Simulation summary

wurtzite ZnO with Na on 8.33% of the cation sites and Sc on 8.33% of the cation sites, stress-free, one quasi-random Zn40Na4Sc4O48 cell by HSE06 (remark: not checked against measurements) -> a 3.306 Å, c lattice parameter 5.219 Å
SiO$_2$(101) (α-cristobalite, 4.9 single silanols/nm²), gain peak (mostly the O-H stretch of OH bonded to Hf and O) in the infrared difference spectrum (after less before, reacting groups only, field normal to the surface, 20 cm-1 line width) of the step O-HfCl3* + H2O2 → O-HfCl2(OOH)* + HCl (earlier: HfCl4 binds at O-H and loses Cl as HCl), 1.6 nm² supercell by r²SCAN+rVV10 (remark: such values missed their lab check in r2SCAN+rVV10; the product may have lower forms) -> harmonic vibrational frequency 3651 cm⁻¹